First-principles data

r2SCAN+rVV10 predicts that the band of the rock of CH3 bonded to Si (mixed with the antisymmetric Si-C stretch of CH3 bonded to Si; the 3rd highest in wavenumber of 3 such; 2 modes per cell) at the reacting site after the step Si-H* + SiMe3(NMe2) → Si-SiMe3* + HNMe2 on H-terminated Si(110) (one H per surface Si atom) (1.3 nm² cell) (remark: not checked against measurements; this method's intensities are noisy on Si and Ge, and weak ones by twofold or more; the product may have lower forms) has a surface-normal component of the infrared intensity per cell of 0.3 km/mol.